{"compound": "CdSnSeTe", "space_group": "R3m", "method": "PBE", "V/N [Å³ per atom]": 28.2}
{"compound": "AlScN₂", "space_group": "C2/m, monoclinic", "method": "revPBE", "calculated energy gap [eV]": 0.84}